| Formula | Symmetry | Theory | Volume per atom [A^3/atom] |
|---|---|---|---|
| intermetallic LaMg2Ag2 | #139 | r2SCAN meta-GGA | 23.9 |